First-principles data

HF/a-HfO2 (coverage 15.1 nm⁻², clean starting surface), 1.20 nm² supercell by RPBE//r2SCAN+rVV10 (remark: a rebuilt layer, which a real surface needn't reach; one patch of a glass that a learned potential made) -> change in vacuum level on surface modification, aligned to the potential in the slab interior 0.40 eV